Calculated properties

Task: estimate the r2SCAN+rVV10 result for (cyclopentadienyl)tris(dimethylamido)hafnium adsorbed on a full inhibitor layer of butylphosphonic acid (bound by BuPO3H2 → PC4H10O3* + ½ H2; 5.7 per nm²) on Ru (0001), bare (lateral cell area: 1.57 nm²) (remark: the reference layer relaxed to a lower form).
Answer: shortest distance from the molecule's H to an inhibitor's H 2.28 Å, height of the precursor's Hf above the undisturbed layer's top heavy atom 2.9 Å and net Bader charge of the adsorbed molecule 0.01 e

Q: What does r2SCAN+rVV10 give for bis(ethylcyclopentadienyl)ruthenium adsorbed on a full inhibitor layer of trimethoxy(propyl)silane (bound by Si(nPr)(OMe)3 + H* → SiC5H13O2* + CH4O; 1.8 per nm²) on TiN(111), with a full layer of O in the places of the next N, and H on one O in three (1.62 nm² cell)?
A: The shortest distance from the molecule's H to an inhibitor's H is 2.21 Å, the height of the precursor's Ru above the undisturbed layer's top heavy atom is 0.4 Å and the net Bader charge of the adsorbed molecule is 0.02 e.

Q: What does r2SCAN+rVV10 give for tetrakis(tert-butoxo)hafnium adsorbed on a full inhibitor layer of acetylacetone (enol) (bound by Hacac + OH* → C5H7O2* + H2O; 3.3 per nm²), less one molecule per cell, on amorphous HfO2 surface bearing 6.7 OH groups per nm² (lateral cell area: 1.19 nm²) (remark: crowded by its periodic images; one patch of a glass that a learned potential made)?
A: The shortest distance from the molecule's H to an inhibitor's H is 2.16 Å, the height of the precursor's Hf above the undisturbed layer's top heavy atom is 2.4 Å and the net Bader charge of the adsorbed molecule is 0.00 e.

Q: What does r2SCAN+rVV10 give for bis(ethylbenzene)molybdenum adsorbed on a full inhibitor layer of acetylacetone (enol) (bound by Hacac → C5H7O2* + ½ H2; 3.3 per nm²), less one molecule per cell, on Mo (110), bare (lateral cell area: 1.54 nm²)?
A: The shortest distance from the molecule's H to an inhibitor's H is 2.00 Å, the height of the precursor's Mo above the undisturbed layer's top heavy atom is 2.9 Å and the net Bader charge of the adsorbed molecule is 0.15 e.

Task: estimate the r2SCAN+rVV10 result for bis(ethylcyclopentadienyl)ruthenium adsorbed on a full inhibitor layer of diethyl sulfide (bound by Et2S → C4H9S* + ½ H2; 2.7 per nm²) on bare Cu(111) (1.48 nm² cell).
Answer: shortest distance from the molecule's H to an inhibitor's H 2.26 Å, height of the precursor's Ru above the undisturbed layer's top heavy atom 3.2 Å and net Bader charge of the adsorbed molecule 0.00 e

Task: estimate the r2SCAN+rVV10 result for bis(cyclopentadienyl)dihydridomolybdenum adsorbed on a full inhibitor layer of acetylacetone (enol) (bound by Hacac + OH* → C5H7O2* + H2O; 3.6 per nm²) on amorphous Al2O3 surface bearing 7.2 OH groups per nm² (lateral cell area: 1.11 nm²) (remark: one patch of a glass that a learned potential made; the slab has a lower form).
Answer: shortest distance from the molecule's H to an inhibitor's H 2.19 Å, height of the precursor's Mo above the undisturbed layer's top heavy atom 2.4 Å and net Bader charge of the adsorbed molecule 0.00 e

Task: estimate the r2SCAN+rVV10 result for tetrakis(tert-butoxo)hafnium adsorbed on a full inhibitor layer of butanal (bound by butanal → C4H7O* + ½ H2; 4.0 per nm²) on W (110), bare (lateral cell area: 1.48 nm²).
Answer: shortest distance from the molecule's H to an inhibitor's H 2.19 Å, height of the precursor's Hf above the undisturbed layer's top heavy atom 3.0 Å and net Bader charge of the adsorbed molecule 0.02 e

Task: estimate the r2SCAN+rVV10 result for (1,3-cyclohexadiene)(p-cymene)ruthenium adsorbed on a full inhibitor layer of acetylacetone (enol) (bound by Hacac + NH2* → C5H7O2* + NH3; 3.4 per nm²), less one molecule per cell, on amorphous Si3N4 with surface densities of 4.3 NH2 and 4.3 NH per nm² (lateral cell area: 1.16 nm²) (remark: crowded by its periodic images; one patch of a glass that a learned potential made; the slab has a lower form).
Answer: shortest distance from the molecule's H to an inhibitor's H 2.01 Å, height of the precursor's Ru above the undisturbed layer's top heavy atom 2.1 Å and net Bader charge of the adsorbed molecule 0.01 e

Q: What does r2SCAN+rVV10 give for bis(tert-butylimido)bis(dimethylamido)molybdenum adsorbed on a full inhibitor layer of (dimethylamino)trimethylsilane (bound by SiMe3(NMe2) + H* → SiC3H9* + C2H7N; 2.8 per nm²), less one molecule per cell, on amorphous SiO2 surface bearing 4.1 OH groups per nm² (lateral cell area: 1.45 nm²) (remark: one patch of a glass that a learned potential made; the slab has a lower form)?
A: The shortest distance from the molecule's H to an inhibitor's H is 1.97 Å, the height of the precursor's Mo above the undisturbed layer's top heavy atom is 2.0 Å and the net Bader charge of the adsorbed molecule is 0.01 e.